Si: the Si(001) surface with 1 Cl, 1 P, 1 Si and 2 H added, structure 5687a9 | r²SCAN | E − E_initial -0.02 eV